Relaxed structures from a DFT study of these cases:
- C on Ga's site with added H near the interface of Al2O3 on cation-terminated In0.5Ga0.5As(001)
- C on Ga's site near the interface of Al2O3 on cation-terminated In0.5Ga0.5As(001)

They can include metastable forms and reference structures, such as a clean host or a free molecule. Learned potentials proposed many of the starting structures, and made any amorphous part.

A periodic cell (Al58As48CGa27H3In28O98, charge +1, net moment 1 μB), relaxed in HSE06:
263
Lattice="11.849 0 0 0 11.7451 0 0.4268 0.5867 31.418" pbc="T T T"
In 6.513 5.63 0.025
In 0.481 0.112 0.059
Ga 9.089 3.138 0.085
O 7.873 10.594 0.119
Ga 2.658 3.306 0.225
In 11.433 6.604 0.273
In 6.148 0.057 0.457
Ga 2.915 9.172 0.838
Ga 8.97 9.273 0.828
As 4.398 4.723 1.514
As 7.658 1.808 1.656
As 10.269 4.705 1.654
As 7.538 7.461 1.742
As 1.688 1.666 1.82
As 1.554 7.47 1.821
As 10.557 10.775 1.868
As 4.441 10.62 2
In 0.059 3.214 3.109
In 5.941 3.259 3.069
Ga 9.039 0.366 3.213
Ga 3.122 6.08 3.171
Ga 8.899 6.07 3.231
In 6.01 8.953 3.275
In 0.089 9.115 3.298
Ga 3.024 0.343 3.38
As 1.704 4.628 4.615
As 7.652 10.53 4.608
As 4.484 1.791 4.706
As 10.335 1.834 4.712
As 7.537 4.62 4.681
As 4.354 7.581 4.726
As 10.318 7.567 4.661
As 1.694 10.541 4.775
In 6.058 0.235 6.104
In 11.911 0.302 6.149
Ga 3.058 3.211 6.135
In 0.117 6.12 6.086
Ga 8.973 9.064 6.11
Ga 8.946 3.232 6.172
In 5.993 6.117 6.151
Ga 3.032 9.069 6.205
As 7.608 1.72 7.617
As 1.692 1.75 7.614
As 4.401 4.662 7.633
As 10.354 4.7 7.607
As 1.664 7.575 7.632
As 7.599 7.606 7.598
As 4.435 10.549 7.602
As 10.334 10.527 7.592
Ga 3.069 0.273 9.056
Ga 8.986 0.252 9.051
In 6.012 3.194 9.07
In 11.947 3.226 9.068
Ga 3.037 6.117 9.088
Ga 8.997 6.174 9.066
In 5.964 9.029 9.056
In 11.898 9.043 9.067
As 10.369 1.718 10.514
As 7.623 4.69 10.514
As 1.691 10.506 10.487
As 7.577 10.508 10.473
As 4.424 1.739 10.555
As 1.662 4.694 10.583
As 4.411 7.549 10.573
As 10.343 7.602 10.62
In 11.993 0.243 11.946
Ga 8.986 3.208 11.934
Ga 3.051 3.222 11.997
In 6.061 6.124 12.04
Ga 2.975 9.001 11.965
Ga 8.873 9.07 11.982
In 6.021 11.96 11.952
In 11.937 6.121 12.118
As 4.386 10.471 13.345
As 7.713 1.646 13.389
As 1.678 1.751 13.448
As 10.158 10.711 13.378
As 4.488 4.614 13.487
As 10.357 4.561 13.547
As 7.65 7.573 13.568
As 1.586 7.703 13.595
H 10.093 1.374 13.967
C 9.294 0.657 14.177
Ga 3.088 11.978 14.757
Ga 3.142 6.189 14.889
In 5.989 9.128 14.864
In 6.074 3.11 15.012
Ga 9.011 6.009 15.032
In 11.921 3.057 15.115
In 11.61 9.148 15.054
As 9.376 0.426 16.128
As 1.547 10.691 16.209
As 4.565 1.397 16.324
As 1.938 4.541 16.293
As 7.453 10.692 16.425
As 7.697 4.489 16.545
As 4.5 7.621 16.451
As 10.379 7.4 16.641
Ga 2.794 9.046 17.517
Ga 8.821 2.354 17.644
Ga 3.171 2.841 17.644
Ga 8.759 9.031 17.595
In 6.426 6.402 17.808
In 0.627 5.968 17.939
O 1.476 7.885 18.222
H 10.116 2.91 18.318
In 6.06 12.052 18.328
O 7.382 8.098 18.479
O 1.706 2.086 18.617
In 1.258 11.771 18.557
O 7.806 1.401 18.932
O 4.393 3.338 18.953
O 2.815 10.239 19.025
O 8.74 10.135 19.188
O 3.425 6.038 19.518
O 4.34 0.717 19.632
O 0.709 4.714 19.686
O 5.715 10.228 19.724
Al 4.614 4.84 19.808
O 6.109 5.819 19.808
Al 0.963 8.414 19.785
Al 7.213 9.287 19.803
O 11.321 9.299 19.85
Al 1.177 3.022 20.031
O 11.759 11.72 20.085
Al 10.18 10.703 20.171
Al 4.063 10.799 20.192
Al 4.42 2.272 20.604
Al 8.051 1.493 20.738
O 11.897 7.121 20.657
O 11.52 2.552 20.799
O 6.316 2.223 20.903
O 2.351 8.374 20.889
Al 3.171 6.843 20.999
O 9.634 0.546 21.091
O 2.62 2.998 21.065
Al 0.504 5.558 21.223
O 7.209 8.23 21.247
O 8.616 3.138 21.435
O 4.791 4.034 21.391
Al 6.24 6.712 21.372
Al 10.913 8.456 21.482
O 9.551 9.695 21.551
Al 11.473 0.906 21.687
O 3.239 10.654 21.821
Al 10.336 3.323 21.91
Al 6.767 3.704 21.905
O 7.397 11.942 21.909
O 2.162 5.687 21.953
O 4.603 6.954 21.996
O 4.349 1.228 22.189
O 10.974 4.971 22.176
O 1.309 0.97 22.407
Al 3.099 4.117 22.435
O 6.979 5.451 22.367
Al 2.19 9.29 22.437
O 9.851 7.446 22.502
O 0.368 9.14 22.512
Al 6.04 1.109 22.61
Al 8.439 8.612 22.575
Al 9.025 11.471 22.801
Al 2.92 12.136 22.855
O 10.903 11.492 23.064
O 11.053 2.347 23.214
O 6.593 2.709 23.348
Al 10.302 6.059 23.48
O 1.63 3.795 23.598
O 2.889 8.118 23.598
O 4.18 4.787 23.697
O 8.528 10 23.746
Al 1.099 2.103 23.804
Al 3.825 6.588 23.82
Al 11.866 10.292 23.848
O 8.885 1.179 23.924
O 7.593 7.708 23.888
Al 7.318 5.997 24.055
O 1.846 10.368 24.061
O 8.988 5.196 24.236
O 6.216 0.477 24.372
O 2.837 1.335 24.374
O 11.774 6.392 24.419
Al 7.389 1.781 24.591
Al 1.206 5.145 24.731
O 5.283 6.823 24.766
Al 10.344 1.691 24.886
Al 2.429 8.992 25.075
O 12.122 1.482 25.224
Al 5.065 4.705 25.248
O 2.651 5.977 25.248
Al 8.179 8.957 25.156
O 11.055 9.583 25.232
O 6.831 4.805 25.25
O 6.367 9.568 25.435
O 9.498 7.591 25.566
Al 8.572 4.154 25.714
Al 11.422 7.8 25.708
O 10.273 3.377 25.766
Al 3.727 1.509 25.902
Al 5.416 8.175 25.923
Al 6.105 11.257 25.862
O 4.648 3.074 25.966
O 7.874 2.533 26.05
O 1.27 8.336 26.192
O 3.745 8.784 26.196
O 9.776 0.518 26.266
O 1.059 4.334 26.303
O 4.607 11.85 26.543
O 8.623 9.719 26.726
Al 10.31 10.53 26.704
Al 0.763 1.077 26.837
O 4.55 5.391 26.913
Al 2.643 5.133 27.022
O 11.169 6.586 27.046
O 2.416 1.516 27.127
Al 11.443 3.688 27.084
Al 9.405 6.669 27.064
O 6.61 7.487 27.09
O 12.117 11.204 27.053
O 6.973 12.08 27.211
O 8.755 5.058 27.254
Al 8.49 1.299 27.366
Al 2.626 8.126 27.581
Al 4.873 3.698 27.733
O 11.57 2.093 27.863
O 1.947 6.485 27.975
Al 5.627 6.352 28.129
Al 7.667 8.846 28.059
O 3.122 3.839 28.207
O 10.86 9.467 28.206
Al 12.139 6.225 28.443
O 4.2 7.598 28.376
Al 5.442 12.157 28.358
O 4.928 2.13 28.467
O 8.804 2.686 28.526
O 6.288 4.637 28.464
O 8.896 7.474 28.48
O 6.111 9.715 28.475
Al 0.394 10.438 28.606
Al 8.026 4.236 28.718
O 11.775 4.515 28.677
O 1.991 9.558 28.665
Al 3.1 1.984 28.76
O 9.257 12.072 28.818
O 3.744 11.93 29.142
Al 10.591 1.416 29.223
Al 5.215 8.576 29.43
Al 10.032 8.489 29.46
O 8.488 9.521 29.525
O 11.473 7.201 29.679
Al 3.053 10.498 29.746
O 11.778 11.789 29.71
O 6.18 7.113 29.758
Al 8.084 11.173 29.773
O 6.539 12.062 29.831
O 1.733 2.147 29.914
Al 0.644 3.546 30.014
O 8.316 4.754 30.44
O 10.893 2.693 30.553
O 4.187 9.389 30.571
H 4.137 3.253 30.676
O 1.491 4.653 31.067
O 10.469 8.797 31.189
O 2.158 10.793 31.228

A periodic cell (Al58As48CGa27H3In28O98), relaxed in HSE06:
263
Lattice="11.849 0 0 0 11.7451 0 0.4268 0.5867 31.418" pbc="T T T"
In 6.5 5.625 0.036
In 0.472 0.108 0.068
Ga 9.078 3.126 0.088
O 7.865 10.582 0.112
Ga 2.65 3.295 0.24
In 11.405 6.596 0.27
In 6.134 0.039 0.46
Ga 2.906 9.164 0.846
Ga 8.953 9.259 0.835
As 4.386 4.705 1.533
As 7.645 1.786 1.669
As 10.257 4.689 1.664
As 1.673 1.654 1.835
As 7.527 7.446 1.762
As 1.537 7.456 1.823
As 10.547 10.745 1.883
As 4.434 10.601 2.019
In 5.922 3.234 3.098
In 11.885 3.189 3.141
Ga 9.021 0.326 3.236
Ga 3.094 6.057 3.195
Ga 8.883 6.045 3.257
In 5.996 8.93 3.309
In 0.071 9.083 3.33
Ga 3.003 0.317 3.403
As 4.458 1.763 4.736
As 10.315 1.79 4.734
As 1.683 4.599 4.65
As 7.517 4.594 4.708
As 10.301 7.531 4.699
As 7.637 10.493 4.653
As 4.339 7.548 4.75
As 1.677 10.512 4.805
In 6.03 0.203 6.147
In 0.084 6.071 6.143
In 11.885 0.259 6.199
Ga 3.026 3.172 6.189
Ga 8.911 3.174 6.198
In 5.973 6.09 6.199
Ga 3.023 9.038 6.242
Ga 8.953 9.014 6.174
As 10.319 4.611 7.638
As 1.656 1.708 7.675
As 7.575 1.681 7.667
As 4.393 4.615 7.674
As 1.644 7.546 7.653
As 7.583 7.547 7.673
As 4.423 10.513 7.653
As 10.295 10.5 7.651
Ga 3.042 0.227 9.122
Ga 8.929 0.211 9.143
Ga 8.961 6.039 9.134
Ga 3.02 6.082 9.107
In 5.994 9.042 9.133
In 11.88 9.009 9.106
In 5.99 3.149 9.153
In 11.859 3.127 9.159
As 1.629 10.498 10.542
As 4.419 1.674 10.632
As 1.625 4.636 10.565
As 4.409 7.524 10.568
As 10.325 7.5 10.586
As 7.6 10.47 10.622
As 10.305 1.623 10.661
As 7.628 4.542 10.669
Ga 2.959 8.977 11.944
Ga 2.97 3.158 12.002
In 6.058 6.109 12.053
In 11.916 6.07 12.1
Ga 9.041 9.007 12.063
In 11.834 11.796 12.129
In 6.032 11.939 12.116
Ga 8.965 3.033 12.226
As 4.329 4.701 13.415
As 4.299 10.453 13.369
As 1.575 1.717 13.453
As 1.615 7.628 13.546
As 10.343 4.585 13.608
As 7.635 7.558 13.574
As 10.113 10.527 13.603
As 7.434 1.682 13.823
In 5.981 9.157 14.84
Ga 3.005 11.988 14.777
Ga 3.107 6.221 14.9
In 11.686 8.998 14.941
In 5.793 3.322 15.009
In 11.999 3.203 15.085
Ga 8.959 6.024 15.075
H 9.157 0.568 15.268
C 8.136 0.855 15.535
As 1.511 10.655 16.201
As 4.464 1.466 16.311
As 7.37 10.896 16.273
As 1.914 4.671 16.37
As 4.497 7.655 16.41
As 7.589 4.506 16.537
As 10.349 7.437 16.65
Ga 8.414 2.088 17.168
As 10.827 2.126 17.202
Ga 2.803 9.068 17.483
Ga 8.791 9.224 17.476
Ga 3.144 2.92 17.65
In 6.42 6.493 17.778
In 0.547 6.085 18.036
H 11.081 3.281 18.134
In 0.749 0.359 18.239
O 1.515 7.905 18.197
O 7.341 8.283 18.278
In 5.934 12.048 18.287
O 1.76 2.159 18.671
O 7.756 1.393 18.798
O 4.41 3.363 18.949
O 2.673 10.053 19.11
O 8.743 10.204 19.134
O 3.463 6.06 19.533
O 4.284 0.7 19.628
O 0.742 4.742 19.716
Al 1.188 8.703 19.713
Al 7.193 9.343 19.712
O 5.646 10.224 19.667
Al 4.662 4.87 19.791
O 6.141 5.885 19.776
O 11.39 9.351 19.788
Al 1.217 3.067 20.075
Al 10.206 10.719 20.132
Al 3.952 10.773 20.15
O 11.762 11.743 20.073
Al 8.055 1.507 20.632
Al 4.423 2.286 20.568
O 12.014 7.192 20.573
O 6.333 2.227 20.834
O 11.533 2.572 20.782
O 9.628 0.572 21.046
Al 3.211 6.865 21.011
O 2.415 8.389 20.973
O 2.66 3.033 21.095
O 7.251 8.259 21.148
Al 0.553 5.643 21.212
O 8.636 3.155 21.36
O 4.852 4.063 21.372
Al 6.274 6.752 21.351
Al 10.997 8.467 21.383
O 9.601 9.695 21.485
Al 11.482 0.921 21.647
Al 6.782 3.718 21.842
O 3.225 10.697 21.836
O 7.405 11.952 21.845
Al 10.351 3.358 21.88
O 2.205 5.721 21.982
O 4.648 6.98 22.011
O 11.015 5.006 22.141
O 4.374 1.279 22.168
O 7.029 5.466 22.313
O 1.308 1.012 22.392
Al 3.132 4.148 22.447
O 9.908 7.465 22.437
Al 8.492 8.627 22.493
O 0.386 9.171 22.489
Al 2.209 9.32 22.481
Al 6.066 1.123 22.556
Al 9.028 11.502 22.747
Al 2.936 0.462 22.809
O 10.904 11.52 23.033
O 11.051 2.395 23.207
O 6.627 2.723 23.289
Al 10.341 6.087 23.437
O 1.647 3.819 23.602
O 2.916 8.153 23.643
O 4.211 4.819 23.695
O 8.543 10.01 23.68
Al 1.094 2.135 23.787
Al 3.841 6.618 23.814
O 7.615 7.714 23.804
Al 11.855 10.305 23.821
O 8.893 1.189 23.896
Al 7.391 5.995 23.991
O 1.82 10.375 24.094
O 9.038 5.199 24.198
O 6.234 0.494 24.334
O 2.848 1.368 24.35
O 11.792 6.417 24.409
Al 7.399 1.804 24.549
Al 1.217 5.163 24.728
O 5.272 6.845 24.795
Al 10.347 1.706 24.86
Al 2.424 9.023 25.107
Al 8.182 8.971 25.094
O 12.124 1.494 25.205
Al 5.091 4.77 25.248
O 6.864 4.842 25.21
O 11.049 9.592 25.213
O 2.662 5.982 25.257
O 6.369 9.579 25.403
O 9.488 7.596 25.535
Al 8.587 4.168 25.694
Al 11.425 7.813 25.695
O 10.277 3.384 25.765
Al 6.116 11.278 25.826
Al 3.741 1.542 25.876
Al 5.407 8.203 25.932
O 7.875 2.548 26.014
O 4.667 3.111 25.952
O 9.778 0.53 26.248
O 1.264 8.345 26.212
O 3.741 8.816 26.233
O 1.056 4.351 26.301
O 4.62 11.876 26.509
O 8.62 9.728 26.681
Al 10.308 10.539 26.679
Al 0.772 1.084 26.813
O 4.559 5.411 26.924
Al 2.648 5.145 27.015
O 11.161 6.602 27.033
Al 9.397 6.686 27.041
O 12.12 11.214 27.044
O 2.424 1.531 27.102
Al 11.447 3.691 27.079
O 6.598 7.511 27.1
O 8.751 5.074 27.236
O 6.981 12.087 27.193
Al 8.492 1.318 27.344
Al 2.623 8.132 27.599
Al 4.878 3.709 27.723
O 11.58 2.093 27.853
O 1.943 6.488 27.98
Al 7.661 8.87 28.027
Al 5.623 6.369 28.141
O 3.125 3.846 28.196
O 10.854 9.478 28.19
Al 5.447 12.16 28.338
O 4.931 2.135 28.449
Al 12.13 6.231 28.43
O 4.193 7.603 28.401
O 8.788 2.704 28.496
O 6.289 4.652 28.466
O 8.888 7.491 28.456
O 6.097 9.733 28.458
Al 0.393 10.441 28.593
Al 3.101 1.99 28.743
Al 8.026 4.252 28.708
O 11.77 4.519 28.673
O 1.987 9.565 28.677
O 9.26 12.093 28.81
O 3.744 11.933 29.121
Al 10.612 1.407 29.214
Al 10.02 8.499 29.442
Al 5.22 8.592 29.433
O 8.483 9.543 29.49
O 11.467 7.208 29.669
O 11.781 11.781 29.711
O 6.182 7.127 29.77
Al 3.055 10.51 29.75
Al 8.087 11.191 29.764
O 6.538 12.071 29.824
O 1.73 2.144 29.898
Al 0.643 3.544 30.007
O 8.315 4.752 30.438
O 10.89 2.687 30.543
O 4.193 9.405 30.576
H 4.122 3.234 30.685
O 1.487 4.641 31.072
O 10.437 8.786 31.178
O 2.165 10.803 31.235

A periodic cell (Al58As48CGa27H3In28O98, charge -1, net moment 1 μB), relaxed in HSE06:
263
Lattice="11.849 0 0 0 11.7451 0 0.4268 0.5867 31.418" pbc="T T T"
In 6.518 5.644 0.033
In 0.483 0.116 0.074
Ga 9.09 3.147 0.081
O 7.872 10.597 0.12
Ga 2.665 3.315 0.232
In 11.425 6.62 0.27
In 6.147 0.068 0.458
Ga 2.924 9.183 0.849
Ga 8.973 9.282 0.837
As 4.402 4.737 1.513
As 7.654 1.825 1.647
As 10.269 4.717 1.649
As 7.542 7.474 1.75
As 1.692 1.681 1.825
As 1.555 7.481 1.813
As 10.56 10.781 1.874
As 4.445 10.636 2.005
In 0.061 3.232 3.119
In 5.945 3.279 3.082
Ga 9.035 0.385 3.209
Ga 3.122 6.095 3.174
Ga 8.907 6.086 3.242
In 6.023 8.98 3.29
In 0.102 9.125 3.31
Ga 3.029 0.36 3.393
As 1.706 4.651 4.612
As 7.657 10.567 4.611
As 4.49 1.809 4.711
As 10.326 1.85 4.699
As 7.54 4.642 4.686
As 4.358 7.601 4.714
As 10.328 7.582 4.665
As 1.704 10.557 4.78
In 6.066 0.266 6.139
In 11.898 0.314 6.146
Ga 3.057 3.233 6.143
In 0.124 6.134 6.112
Ga 8.991 9.102 6.113
Ga 8.946 3.243 6.184
In 6 6.154 6.162
Ga 3.055 9.09 6.22
As 7.624 1.742 7.644
As 1.667 1.771 7.584
As 4.407 4.69 7.617
As 10.357 4.702 7.605
As 1.676 7.606 7.63
As 7.606 7.666 7.576
As 10.347 10.544 7.608
As 4.453 10.565 7.621
Ga 3.028 0.29 9.037
Ga 9.003 6.223 9.034
Ga 9.003 0.265 9.105
In 6.021 3.242 9.087
In 11.92 3.202 9.098
Ga 3.053 6.147 9.09
In 6.039 9.103 9.113
In 11.926 9.069 9.104
As 4.374 1.769 10.47
As 1.653 4.711 10.54
As 7.624 4.789 10.476
As 4.449 7.59 10.546
As 1.682 10.557 10.523
As 10.363 1.722 10.577
As 10.359 7.602 10.6
As 7.641 10.55 10.573
In 6.04 0.393 11.921
Ga 8.902 3.256 11.926
Ga 3.046 3.244 11.951
Ga 3.04 9.049 11.956
In 11.935 6.11 12.109
In 6.081 6.193 12.072
Ga 9.027 9.111 12.09
In 11.931 11.946 12.084
As 7.624 1.811 13.331
As 4.472 10.538 13.297
As 1.723 1.764 13.412
As 4.44 4.677 13.432
As 10.338 4.574 13.532
As 1.697 7.631 13.517
As 7.703 7.614 13.607
As 10.32 10.589 13.645
Ga 3.149 11.999 14.732
In 6.047 3.197 14.863
Ga 3.12 6.139 14.883
In 6.126 9.303 14.876
In 11.807 2.921 15.003
In 11.865 9.01 15.01
Ga 9.024 6.006 15.081
H 8.354 1.267 15.303
As 10.619 0.579 15.93
C 8.719 0.846 16.244
As 1.739 10.634 16.209
As 4.586 1.477 16.289
As 1.797 4.515 16.274
As 4.575 7.633 16.358
As 7.678 4.46 16.535
As 7.652 10.915 16.485
As 10.441 7.413 16.639
Ga 2.901 8.979 17.512
Ga 3.105 2.844 17.602
Ga 8.873 9.102 17.574
Ga 8.707 2.203 17.714
In 6.462 6.416 17.742
In 0.6 6.012 17.994
In 0.554 0.346 18.084
O 1.531 7.859 18.18
H 10.008 2.803 18.326
O 7.39 8.181 18.332
In 5.979 12.028 18.32
O 1.607 2.13 18.562
O 7.716 1.338 19.032
O 4.336 3.3 18.952
O 2.72 9.935 19.143
O 8.754 10.117 19.218
O 3.421 6.013 19.518
O 4.284 0.649 19.646
O 0.702 4.698 19.697
Al 1.215 8.674 19.694
Al 7.188 9.275 19.731
O 5.654 10.168 19.695
Al 4.618 4.819 19.767
O 6.104 5.828 19.767
O 11.443 9.356 19.848
Al 1.155 3.013 20.025
O 11.656 11.793 19.989
Al 3.963 10.719 20.16
Al 10.194 10.68 20.172
Al 4.366 2.233 20.583
O 11.985 7.149 20.577
Al 8.01 1.468 20.791
O 11.496 2.55 20.812
O 6.267 2.2 20.944
Al 3.178 6.802 21.005
O 2.379 8.319 21
O 2.598 2.971 21.064
O 9.596 0.53 21.151
Al 0.515 5.593 21.193
O 7.241 8.205 21.181
Al 6.244 6.704 21.337
O 4.777 4.039 21.372
Al 11.015 8.427 21.411
O 8.588 3.125 21.46
O 9.627 9.646 21.53
Al 11.445 0.894 21.647
O 3.21 10.643 21.844
Al 10.32 3.329 21.914
Al 6.721 3.696 21.906
O 2.168 5.662 21.973
O 4.617 6.933 22.004
O 7.361 11.936 21.965
O 4.305 1.244 22.206
O 10.993 4.971 22.159
O 6.978 5.442 22.344
O 1.271 0.958 22.405
Al 3.099 4.098 22.424
O 9.906 7.427 22.464
Al 8.496 8.59 22.514
O 0.386 9.124 22.543
Al 2.203 9.266 22.486
Al 5.995 1.118 22.618
Al 9.016 11.484 22.817
Al 2.888 12.13 22.844
O 10.899 11.499 23.081
O 11.028 2.375 23.242
O 6.561 2.719 23.367
Al 10.326 6.05 23.455
O 1.637 3.773 23.61
O 4.184 4.773 23.695
O 2.917 8.117 23.657
O 8.543 9.981 23.71
Al 1.065 2.097 23.793
Al 3.839 6.577 23.802
O 7.615 7.697 23.839
Al 11.859 10.281 23.846
O 8.866 1.175 23.954
Al 7.346 5.986 24.018
O 1.836 10.359 24.104
O 9.008 5.187 24.221
O 6.183 0.489 24.393
O 2.813 1.312 24.38
O 11.78 6.38 24.428
Al 7.364 1.786 24.597
Al 1.213 5.127 24.726
O 5.28 6.816 24.772
Al 10.334 1.694 24.89
Al 8.182 8.947 25.116
Al 2.429 8.995 25.111
O 12.11 1.488 25.232
Al 5.071 4.712 25.243
O 6.841 4.817 25.235
O 11.053 9.574 25.24
O 2.656 5.951 25.258
O 6.363 9.561 25.417
O 9.491 7.584 25.557
Al 8.568 4.157 25.71
Al 11.423 7.788 25.701
O 10.259 3.373 25.788
Al 3.724 1.501 25.89
Al 5.409 8.172 25.916
Al 6.101 11.249 25.866
O 4.649 3.072 25.966
O 7.858 2.538 26.056
O 1.267 8.324 26.218
O 3.746 8.782 26.237
O 9.774 0.517 26.281
O 1.05 4.329 26.308
O 4.605 11.846 26.555
O 8.614 9.714 26.7
Al 10.306 10.524 26.694
Al 0.766 1.074 26.833
O 4.553 5.389 26.917
Al 2.64 5.127 27.014
O 11.159 6.586 27.048
O 2.418 1.514 27.125
Al 11.441 3.68 27.089
Al 9.396 6.672 27.057
O 6.592 7.49 27.097
O 12.123 11.201 27.055
O 6.975 12.073 27.216
O 8.739 5.067 27.25
Al 8.486 1.308 27.37
Al 2.622 8.113 27.604
Al 4.87 3.695 27.73
O 11.575 2.086 27.87
O 1.941 6.471 27.985
Al 7.653 8.854 28.04
Al 5.616 6.353 28.14
O 3.119 3.835 28.203
O 10.848 9.476 28.205
Al 12.129 6.221 28.443
O 4.185 7.58 28.414
Al 5.437 12.152 28.355
O 4.929 2.129 28.47
O 8.783 2.696 28.526
O 6.278 4.64 28.476
O 8.887 7.483 28.47
O 6.09 9.718 28.458
Al 0.391 10.435 28.606
Al 8.018 4.246 28.718
O 11.765 4.512 28.682
O 1.985 9.552 28.682
Al 3.099 1.983 28.758
O 9.257 12.087 28.834
O 3.738 11.931 29.144
Al 10.61 1.403 29.232
Al 5.214 8.58 29.433
Al 10.017 8.496 29.452
O 8.471 9.531 29.507
O 11.464 7.207 29.673
O 11.785 11.779 29.718
O 6.191 7.125 29.761
Al 3.051 10.501 29.754
Al 8.082 11.182 29.776
O 6.532 12.057 29.833
O 1.73 2.144 29.911
Al 0.647 3.546 30.015
O 8.321 4.77 30.435
O 10.897 2.69 30.554
O 4.194 9.4 30.576
H 4.132 3.254 30.674
O 1.498 4.654 31.06
O 10.458 8.81 31.177
O 2.163 10.801 31.237
